RbTlBi2O4 (space group C2) was studied in LDA (remark: doubtful: it relaxed to a cell whose proportions differ from the given one's by over 8%), where its atomic volume equals 19.6 A^3/atom.
Within SevenNet-l3i5 (machine-learned potential), a neutral Ti vacancy in HfTi2C3 (space group P-3m1) (24-atom cell, from the pure elements) is found to have a formation energy E_f of 8.11 eV.
Within optB88-vdW, the (10-10) face of trigonal Ti3CN2 (space group P-3m1, no. 164) (thickness t = 10.5 Å) is found to have an electron work function of 4.12 eV.
The (11-20) face of rhombohedral Ga2SbBi (space group R3m, no. 160) (thickness t = 6.7 Å) was studied in PBE, where its surface energy γ equals 0.39 J/m².
Within HSE06, a 2D slab of rhombohedral Sb2SSeTe (space group R3m, no. 160) (2-layer-thick film) is found to have a theoretical direct gap E_g,dir of 0.555 eV.
CuAu-ordered AlGaN2 (space group P-4m2, no. 115) was studied in r2SCAN, where its atomic volume equals 10.9 A^3/atom.
Within PBEsol, Hg replacing In (site 1 of 2) in tetragonal CuIn2Te4 (space group I-4, no. 82) (1 out of 10) (remark: doubtful) is found to have a DOS near E_F (about ±0.4 eV) of 0.472 states/eV per atom.
The (100) face of tetragonal silica (SiO2) (space group I41/amd, no. 141) (thickness t = 5.3 Å) was studied in HSE06@PBE, where its E_vac − E_VBM equals 8.23 eV. When SiO2 (amorphous) is measured, the ionisation energy is 9.4 eV.
Au substituting for Hg in Hg2ZnTe3 (space group C2) (1 in 8) was studied in PET-OMat-S (machine-learned potential), where its substitution energy equals 0.33 eV.
Within PBEsol, Mg replacing In (4-fold site) in monoclinic indium sulfide (In2S3) (space group Cc, no. 9) (Mg doping level: 12.5%) is found to have a total magnetic moment per cell of 0.999 μ_B and a maximum atom-resolved spin moment of 0.330 μ_B.
A neutral S-on-Se antisite (site 2 of 3) in ZrPtSSe3 (space group P3m1) (24-atom cell, from the pure elements) was studied in LDA (remark: doubtful: it includes the strain energy of another functional's geometry), where its formation energy E_f equals -0.52 eV.
Ge replacing Al (4-fold site) in cubic Pt3Al7 (space group Im-3m, no. 229) (Ge doping level: 3.57%) was studied in LDA, where its DOS near E_F (about ±0.4 eV) equals 0.243 states/eV per atom.
monoclinic AlGaPAs (space group Pm, no. 6) was studied in GFN1-xTB (tight binding), where its polycrystalline transverse sound velocity equals 2.975 km/s and its Debye temperature (elastic) equals 351.0 K.
Within PBE, monoclinic Si4Ge3C (space group Pm, no. 6) is found to have a DOS near E_F (about ±0.4 eV) of 0.146 states/eV per atom and an enthalpy of mixing ΔH_mix from the Ama2 end members SiGe and SiC of 94.89 meV/atom.
Within MACE-MPA-0 (machine-learned potential), neutral H in an interstitial position in trigonal TaSiC2 (space group P3m1, no. 156) (32-atom supercell, elemental reference states) is found to have a formation energy E_f of 0.29 eV.
Within PBEsol, monoclinic RbKSe3 (space group Cm, no. 8) is found to have an average bond length from Rb to its 7 closest atoms of 3.426 Å.
Within PET-OMat-S (machine-learned potential), Ru2GaP (space group P21) is found to have an atomic volume of 13.9 A^3/atom.
The (001) face of monoclinic Zr2Ti3N5 (space group C2/m, no. 12) (thickness t = 14.6 Å) was studied in PBE, where its theoretical band gap E_g equals 0.00 eV.
Within PBEsol, the (100) face of ferroelectric orthorhombic hafnium oxide (thickness t = 7.8 Å) is found to have a mean nearest-neighbor separation of 1.994 Å, an extent of the slab's atomic coordinates along the surface normal of 7.293 Å and a shortest nearest-neighbor distance of 1.964 Å.
Within PBEsol, Zn replacing In in rhombohedral InGaTe2 (space group R-3m, no. 166) (1 out of 7) is found to have a DOS near E_F (about ±0.4 eV) of 0.322 states/eV per atom.
Within PBEsol, the (110) surface of FeNiB2 (space group Amm2) (4.1 Å film) (remark: doubtful) is found to have a total magnetic moment per atom of 0.20 μB per atom.
Within HSEsol, the (010) face of monoclinic sodium cuprate(III) (NaCuO2) (space group C2/m, no. 12) (thickness t = 8.3 Å) is found to have an electron affinity χ of 3.42 eV.
LaYO3 (space group P21/m) was studied in PBE, where its lattice parameter along the a axis equals 5.986 Å, its unit-cell edge length b equals 3.788 Å, its length of lattice vector c equals 6.689 Å, its density equals 6.040 g cm⁻³, its mean nearest-neighbor separation equals 2.295 Å and its lattice parameter β (conventional cell) equals 90.87 °.
Within PBE, the (010) face of monoclinic Nb5VN3 (space group Cm, no. 8) (thickness t = 13.7 Å) is found to have a surface energy γ of 2.68 J/m².